Calculated properties

Compound  Method  Result
substitutional Se on Si site 2 (2 Mo and 3 Si neighbors) in layer 1 of the a-Mo$_{0.33}$Si$_{0.67}$/Si interface (sample 1)  r²SCAN  excess volume introduced by the dopant 10.9 Å³; energy retained once the dopant has been removed -0.019 eV; magnitude of the volume change remaining once the dopant is removed 2.1 Å³
Σ5(310) copper grain boundary with C segregated to both interstitial position 2 and the loose substitutional site, and S to the tight substitutional site  r²SCAN  average segregation energy per defect -1.18 eV; boundary energy γ -1.85 J/m2; volume expansion per unit boundary area 2.00 Å
B for Ge in plane 1 (site 3, with 1 Ti, 2 Ge and 1 Si as neighbours) at a contact of amorphous Ti0.33(Si,Ge)0.67 on Si0.5Ge0.5, sample 2  r2SCAN (VASP, relaxed)  segregation energy with respect to a bulk site 0.56 eV; electron barrier height shift -0.150 eV; excess volume introduced by the dopant -2.26 Å³
a Σ5(210) grain boundary in Cu with C in hole 1, in a 2-fold cell  r2SCAN (our DFT code, on a learned potential's structure, coarse mesh)  average segregation energy per defect -0.91 eV; boundary energy γ 0.49 J/m2
oxygen on Ir(111), after 10 L of O2 at 450 K  r2SCAN (VASP)  adsorption energy of the last O atoms added -1.68 eV; average adsorption energy E$_{ads}$ per oxygen adatom -1.67 eV
Σ11(332) CSL boundary in W decorated with B in interstice 2, O in interstice 3 and P in place of the W atom with the most free volume  r²SCAN  volume expansion per unit boundary area 1.22 Å; specific GB resistivity γ 1.754 fΩ m²
C migration along the NH–Si⁴⁺–O path (NH replacing O) at the Si(001)/SiO$_{2}$ interface (model A, around site 28, Si–O–Si angles of 148° and 148°)  HSE06 (CP2K, on relaxed structures, arrangements: 3, auxiliary basis: admm-tz2p, force limit: 0.02)  reaction energy of the hop 0.930 eV
oxygen adsorbed on a single atomic layer of aluminum over iridium on rhodium (111)  r2SCAN (VASP, four layers)  adsorption energy E$_{ads}$ of the O added between 1/2 and 1 ML -5.10 eV
O adsorbed on monolayer Zn on Re(0001)  HSE06 (VASP, free layers: 2, k points: 12, layers: 4)  ΔE$_{ads}$(O, θ = 1/4 ML) -1.79 eV; work function change at 1/4 ML 0.59 eV
As for Si in plane 3 (site 4, with 4 Si as neighbours) at a contact of amorphous Ti0.50Si0.50 on Si, sample 26  r²SCAN  excess volume introduced by the dopant 4.67 Å³; energy retained once the dopant has been removed 0.0010 eV; magnitude of the volume change remaining once the dopant is removed 0.37 Å³
atomic oxygen on a +1.5% strained Ni(111) surface  BEEF-vdW (VASP, free layers: 3, k points: 12, layers: 6)  ΔE$_{ads}$(O, θ = 1/4 ML) -2.24 eV; work function change at 1/4 ML 0.90 eV
H jump along Si⁰–Si³⁺–O at Si(110)/SiO$_{2}$ (model H, entry 52, r_Si–Si = 2.31 Å, θ_Si–O–Si = 146°, ε = +1.0%, q = +1)  HSE06 (VASP, on relaxed structures, cutoff ev: 600, fock grid: Normal, force limit: 0.02, mesh: 3)  reaction energy of the hop 0.220 eV